Calculated properties

Calculations on U2Re2C3 (space group C2/m) (spin-unpolarized) with r²SCAN yield a formation energy from the elements of -0.2 eV/atom.

Calculations on CuCo4O5 (space group P-1) with r²SCAN+U+rVV10 yield a formation energy from the elements of -1.1 eV/atom.